(101) surface of α-cristobalite SiO2 with 4.9 Q³ silanols/nm², band of the rock of CH3 bonded to Si (the highest in wavenumber of 3 such; 3 modes per cell) at the reacting site before the step O-SiMe3* + MoO2Cl2 → O-MoO2Cl* + SiMe3Cl (earlier: SiMe3(NMe2) binds at O-H and loses NMe2 as HNMe2), cell area 1.6 nm² / rev-vdW-DF2 (remark: such values missed their lab check in r2SCAN+rVV10) / harmonic wavenumber (intensity-weighted mean): 839 cm-1
baddeleyite (zirconia), Rh substitutional on Zr, charge +1, spin 1, about C1 symmetry, nucleus: Rh with 6 O at 1.82 to 2.14 Å, part of the defect and with the most spin / PBEsol on HSE06 geometries (remark: transition-metal guests' couplings missed their lab check; the orbital term is left out, and may be large) / isotropic ¹⁰³Rh hyperfine coupling a: 23.6 MHz / axial ¹⁰³Rh hyperfine coupling b (A∥ = a + 2b): -9.46 MHz